Computed values

crystal	space group	system	method	result
Cd1 Ga4 P4 Se1	R3m, #160	+1% uniaxial strain along [0001], other dimensions held	optB88-vdW	theoretical minimum direct energy gap 0.985 eV
Al1 Ga3 N3 Sb1	Cm, #8	+2.4% biaxial strain in the (001) plane	GGA-PBEsol	volume 14.6 Å3/atom